compound  theory  remark  WF_eff [eV]
crystalline Hf₃AlN₄/a-Al₂O₃ interface, with 4.5 O/nm² at the interface  r2SCAN  a learned potential made the glass; this method failed its lab check  3.956
crystalline NbZr/a-ZrO₂ interface  r2SCAN  a learned potential made the glass; this method failed its lab check  3.554
largely disordered Zr₃Al/a-ZrO₂ interface, with 7 O/nm² at the interface  r2SCAN  a learned potential made the glass; this method failed its lab check  3.468
Hf3Ru on amorphous ZrO2  r2SCAN  a learned potential made the glass; this method failed a lab check: effective work function on HfO₂  3.676
largely disordered AlHf/a-HfO₂ interface, with 2 O/nm² at the interface  r2SCAN  a learned potential made the glass; this method failed its lab check  3.746
crystalline RuTi on amorphous Al2O3 with 4.5 O/nm² between them  r2SCAN  a learned potential made the glass; this method failed its lab check  4.106
crystalline IrNi/a-ZrO₂ interface, with 7 O/nm² at the interface  r2SCAN  a learned potential made the glass; this method failed its lab check  5.473
crystalline MoZrN₂/a-HfO₂ interface  r2SCAN  a learned potential made the glass; this method failed its lab check  3.592
Re₃Mn/a-Al₂O₃ interface  r2SCAN  a learned potential made the glass; this method failed a lab check: effective work function on HfO₂  4.201
Ti3Ir on amorphous Al2O3  r2SCAN  a learned potential made the glass; this method failed a lab check: effective work function on HfO₂  3.761
crystalline PtW on amorphous HfO2  r2SCAN  a learned potential made the glass; this method failed its lab check  4.385
crystalline Re3Cr on amorphous Al2O3 with 7 O/nm² between them  r2SCAN  a learned potential made the glass; this method failed its lab check  5.330